Computed values

| crystal | space group | system | method | remark | result |
|---|---|---|---|---|---|
| amorphous InGaZnO_x (In/Ga/Zn molar ratio 2/1/2) | - | Zn atom (bonded to 5 O; 3.86 Å from the defect) at an O vacancy holding one H (charge -1; as H on metal; the missing O was bonded to 1 In, 1 Ga and 1 Zn; nearest metals Ga at 1.8 Å, Zn at 1.9 Å, Zn at 2.5 Å, In at 2.7 Å and Ga at 3.6 Å) | r²SCAN | not checked against measurements; a learned potential made the glass; it may ionize in a larger cell; metals trap two of the electrons, and in HSE06 such forms are almost never as stable as charge +1; without the cell's charged background, about 0.2 eV higher per unit of positive charge; with the core hole its sign may differ | Zn 1s BE shift (initial state only) vs. mean Zn BE of the defect-free film -0.15 eV; initial-state Zn 1s core-level shift (CLS) from the same atom's binding energy in the pristine structure -0.07 eV |
| initially clean amorphous InGaZnO$_{4}$ after adsorption of 12.0 HCl/nm² | - | removal of one surface atom as H2O(g), cell area 1.16 nm² | r2SCAN+rVV10 | not checked against measurements; a rebuilt layer, which a real surface needn't reach; an upper bound; one patch of a glass that a learned potential made | removal energy of the most easily removed site found, with surface species providing any ligands 1.08 eV |
| amorphous HfO2 on amorphous Al2O3 | - | O atom (bonded to 1 Al at 1.74 Å and 2 Hf at 2.09 to 2.35 Å; 3.0 Å from the defect's centre; 0.2 Å into the amorphous HfO2 from the interface) at an O vacancy with added H (charge +1; 0.5 Å into the amorphous HfO2 from the interface) in a stack | PBEsol ΔSCF on HSE06 geometries | atoms' shifts narrowly missed their lab check; one small model of the interface; includes a wider rearrangement of the stack; atoms move off their sites | E$_{B}$ − ⟨E$_{B}$⟩ for O 1s (average taken inside the amorphous HfO$_{2}$ without the defect) -0.11 eV; initial-state contribution to the O 1s core-level shift relative to the mean line position inside defect-free amorphous HfO$_{2}$ -0.42 eV; ΔBE(O 1s), final-state component, w.r.t. avg. BE inside defect-free a-HfO$_{2}$ 0.31 eV |
| AsH$_{3}$ on non-crystalline Al$_{2}$O$_{3}$ with 7.2 F per nm² | - | intact molecule, surface coverage 0.90 nm^-2 | r2SCAN+rVV10 | one small patch, and a learned potential made the glass; the surface is metastable, as it has a lower form | shortest bond from adsorbate As to surface Al 2.66 Å; largest Δr(As–H) upon adsorption -0.018 Å |
| Y,H-codoped polar orthorhombic Hf$_{0.5}$Zr$_{0.5}$O$_{2}$ (Pca2₁) with Y on 6.25% of cation sites and H on 3.12% of anion sites | - | zero pressure, single Hf$_{15}$Zr$_{15}$Y$_{2}$O$_{62}$H$_{2}$ SQS realization, uniform (no nucleation or domain walls) switching through the tetragonal phase | r2SCAN+rVV10 | this method missed its lab check; real films switch at far lower fields | intrinsic coercive field from the maximum slope of the switching path, forward 11.6 MV/cm; intrinsic coercive field from the maximum slope of the switching path, backward 10.5 MV/cm |
| second transition state in the aqueous cleavage of the In-O bond of In(OH)2(H2O)-OSi(OH)3 (a cluster model of a silicate of In) by H2O2 (keeping its O-O bond) | - | 3 further explicit waters, etchant at 1 mol/L, a path on which the metal first binds the new group; at this point: 2 H transfers | ωB97M-V/SMD//B3LYP-D4 | - | bond order (Wiberg) of the In–O linkage to the departing fragment 0.40; IAO charge on the central In atom 1.57 e; IAO charge on the leaving O -1.06 e |
| As1 Ga1 | - | substitutional magnesium impurity at the gallium site complexed with a substitutional tellurium impurity at the arsenic site (Mg$_{\mathrm{Ga}}$–Te$_{\mathrm{As}}$), most stable geometry for each charge state | r²SCAN | - | V$_{rel}$ (q = 0) 19.1 Å3; strain derivative of the formation energy in charge state 0 under tensile biaxial strain in the (001) plane -99 meV/%; lowest slope of formation energy vs. tensile strain among defect orientations, uniaxial stress along [110], charge 0 -56 meV/%; strain derivative of the defect formation energy for uniaxial stress along [110] (tensile strain positive), charge state 0, maximum over defect orientations -41 meV/% |
| a shorted capacitor of tetragonal (P4mm) KNbO3 (001) between Fe(001) electrodes | - | 17 cation planes thick, ending in KO, bcc Fe strained to fit the film, abrupt single-domain model, planes counted from the interface that the polarization points away from | r2SCAN+rVV10 | not checked against measurements | plane-resolved DOS at E = E$_{F}$ in cation plane no. 1 0.0090 per eV per cation; plane-resolved DOS at E = E$_{F}$ in cation plane no. 2 0.0023 per eV per cation; plane-resolved DOS at E = E$_{F}$ in cation plane no. 3 6.6e-05 per eV per cation; plane-resolved DOS at E = E$_{F}$ in cation plane no. 4 0.00027 per eV per cation; plane-resolved DOS at E = E$_{F}$ in cation plane no. 5 6.3e-06 per eV per cation; plane-resolved DOS at E = E$_{F}$ in cation plane no. 6 0.00056 per eV per cation |
| tetragonal Mo1 Si2 | I4/mmm | substitutional beryllium impurity at the molybdenum site (Be$_{\mathrm{Mo}}$), chemical potentials bounded by the elemental phases or spontaneous vacancy formation, competing compounds not considered | r²SCAN | not checked against measurements; may not be converged with the cell's size | solution energy of Be under Mo-rich conditions, relative to bulk Be 4.19 eV; solution energy of Be under Si-rich conditions, relative to bulk Be 2.78 eV |
| the gas-phase oxidative addition Ru(CH2CHCH2)2 + HCl → RuH(CH2CHCH2)2Cl | - | - | ωB97X-D3(BJ) | - | q$_{Hirshfeld}$(Ru) in the first reactant 0.36 e; internuclear distance of the reacting Cl–H bond in the second reactant 1.28 Å; Mayer bond order of the reacting Cl-H bond in the second reactant 0.99; Hirshfeld (stockholder) charge of chlorine in the second reactant -0.13 e |
| Al:CdSe in the wurtzite (P6₃mc) structure at [Al] = 2.4×10²⁰ cm⁻³, i.e. 1.39% of the Cd sites | - | periodic dopant array, charge state q = 0, cell fixed to the undoped r2SCAN+rVV10 lattice, no SOC | TASK on r2SCAN geometries | not checked against measurements | doping-induced shift of the lowest sublevel of the split valence band edge -0.271 eV; VBM spectral weight (lowest split component) 9 %; ΔE on doping of the 2nd-lowest split VBM level 0.000 eV; second-lowest-sublevel spectral weight of the split valence band edge E$_{v}$ 88 % |
| product complex for the gas-phase protonolysis reaction IrF$_{6}$ + CH$_{3}$SH → Ir(CH$_{3}$S)F$_{5}$ + HF | - | quartet state | r2SCAN-D4//ωB97X-D3(BJ) | not checked against measurements; strong spin-orbit coupling is left out | relative enthalpy at 298 K (vs. separated reactants) -127.6 kJ mol⁻¹ |
| single W atom adsorbed on Ta(110) with 1/4 of the top-layer Ta atoms replaced by W | - | - | transition-state theory on RPBE with r2SCAN+rVV10's prefactor | not checked against measurements; the added element's arrangement is assumed | single-path hopping rate in the most favorable direction at 25 °C 8.9e-12 s⁻¹; single-path hopping rate in the most favorable direction at 100 °C 4.5e-07 s⁻¹; single-path hopping rate in the most favorable direction at 250 °C 0.11 s⁻¹; single-path hopping rate in the most favorable direction at 400 °C 100 s⁻¹ |
| first transition state in the aqueous cleavage of the B-O bond of B(OH)F-OSi(OH)3 (a cluster model of borosilicate glass) by water (helped by NH3) | - | 3 further explicit waters, etchant at 1 mol/L, associative path; at this point: B-O forms | ωB97M-V/SMD//B3LYP-D4 | - | bond order (Wiberg) of the B–O linkage to the departing fragment 0.94; IAO charge on the central B atom 0.98 e; IAO charge on the leaving O -0.90 e; Wiberg bond index (WBI) for the incipient B–O bond 0.27 |
| monoclinic ZrO$_{2}$ | P2$_{1}$/c | substitutional nitrogen impurity at the oxygen site (N$_{\mathrm{O}}$), O site surrounded by 3 Zr atoms averaging 2.09 Å away, m$_{tot}$(q = +4) = 1 μB, m$_{tot}$(q = +3) = 0 μB, q = +4 not in its ground-state configuration | DD-r2SCAN | it has rearranged away from the named sites; one charge is never the lowest (negative U); the spin is unsure; such values missed their lab check | Franck–Condon relaxation energy in charge state +4 after a vertical transition from charge state +3 1.38 eV; HR factor, q = +4, starting at the q = +3 geometry 27; effective vibrational energy ħΩ of the charge +4 state along the +4/+3 configuration coordinate 46 meV; Franck–Condon relaxation energy in charge state +3 after a vertical transition from charge state +4 1.35 eV; HR factor, q = +3, starting at the q = +4 geometry 28; effective vibrational energy ħΩ of the charge +3 state along the +4/+3 configuration coordinate 43 meV |
| free-OH-terminated a-SiO$_{2}$ with 1.4 HF/nm² adsorbed (rearranged structure) | - | cell area 1.45 nm² | r2SCAN+rVV10 | a rebuilt layer, which a real surface needn't reach; one patch of a glass that a learned potential made | mean net atomic charge (Bader) before modification, surface Si that gains 1 added F neighbors 3.34 e; mean Bader charge of surface Si bonded to 1 added F, after modification 3.36 e; pre-modification average Si–O back-bond distance (bonds that remain unbroken) at surface Si sites that bind 1 added F 1.628 Å; mean d(Si–O) of intact back bonds, post-modification, surface Si with 1 added F 1.622 Å |
| Pt(111) with O occupying fcc threefold hollows at quarter-monolayer coverage (2×2) | - | etch step *Pt + *OH + HCl(g) → *Pt-Cl + H2O(g) (HCl turning OH into H2O; once the site has reacted with 1 HCl), cell area 1.07 nm² | RPBE//r2SCAN+rVV10 | not checked against measurements; its electronic state is in doubt; no saddle was found; the barrier from the intact adsorbed state is unknown | overall energy barrier, desorption included (largest energy rise from any state to any later state) 0.13 eV |
| an intermediate of the gas-phase ligand exchange RhF6 + SiH2I2 → RhF5I + SiH2FI | - | quartet, whose only reacting bonds are the old Rh-F and the new Si-F | PW6B95-D3(BJ)//ωB97X-D3(BJ) | not checked against measurements | relative enthalpy at 298 K (vs. separated reactants) -292.0 kJ mol⁻¹ |
| zircon-type ZrSiO$_{4}$ | - | substitutional nitrogen impurity at the oxygen site complexed with an oxygen vacancy (N$_{\mathrm{O}}$–V$_{\mathrm{O}}$), in the q = -1 charge state | r²SCAN | - | Bader atomic charge at a single Zr site (distance to defect centre: 1.7 Å) 2.58 e; Bader atomic charge at a single Zr site (distance to defect centre: 1.8 Å) 2.59 e; Bader atomic charge at a single Si site (distance to defect centre: 2.5 Å) 1.90 e; average Bader charge of 4 O atoms 2.7 Å from the defect center -1.50 e; Bader atomic charge at a single Si site (distance to defect centre: 2.8 Å) 3.14 e; Bader atomic charge at a single O site (distance to defect centre: 3.0 Å) -1.50 e |
| surface step H$_{2}$* → 2 H* over Si-terminated NiSi$_{2}$(111) carrying 13.0 Si per nm² | - | A = 1.15 nm² | harmonic transition-state theory on r2SCAN+rVV10//rev-vdW-DF2 | the same calculation in rev-vdW-DF2 missed its lab check on clean surfaces' barriers; the surface itself rearranges | log10 of the rate constant of the forward reaction in s⁻¹ at 200 °C 4.3; log10 of the rate constant of the forward reaction in s⁻¹ at 300 °C 5.2; log10 of the rate constant of the forward reaction in s⁻¹ at 400 °C 5.9; log10(k$_{rev}$/s⁻¹) at 300 °C, per site at unit coverages 2.4; log10 of the reaction probability per gas-surface collision at 300 °C -6.6 |
| reaction CO* → C* + O* on Si-terminated NbSi2(10-12) precovered with 11.7 O per nm² | - | A = 1.53 nm² | optB88-vdW//rev-vdW-DF2 | the same calculation in rev-vdW-DF2 missed its lab check on clean surfaces' barriers; the surface itself rearranges; the layer has a lower arrangement that the search missed; may include a further rebuilding of the surface | activation barrier for the back reaction starting from separately adsorbed products 1.31 eV |
| tetragonal Si2 W1 | I4/mmm | K dissolved, chemical potentials bounded by the elemental phases or spontaneous vacancy formation, competing compounds not considered | PBEsol on r2SCAN geometries | the same calculation in r2SCAN missed its lab check; may not be converged with the cell's size; this route is in doubt | equilibrium E$_{a}$ for Si-vacancy-assisted diffusion from the ground-state site, W-rich 1.95 eV; Si-rich equilibrium activation enthalpy of diffusion via V_Si, with its most stable site as the zero of energy 3.20 eV |
| an adlayer of CH3 on Rh(100) | - | 1.16 nm² cell | r2SCAN+rVV10//rev-vdW-DF2 | a forced packing, past saturation | mean energy of adsorption per adsorbed species at 11.2 nm⁻² (more negative = stronger binding, zero = unbound) -1.60 eV |
| Si | - | aluminum at a substitutional site complexed with selenium at a substitutional site (Al$_{\mathrm{Si}}$–Se$_{\mathrm{Si}}$), charge 0, spin 1/2, about C3v symmetry, nucleus: Si with 3 Si at 2.34 Å and 1 Se at 2.50 Å, with the most spin, mean of 3 alike | PBEsol on HSE06 geometries | probably depends on the cell's size | N↑ − N↓ in the atom's Voronoi cell 0.095 electrons |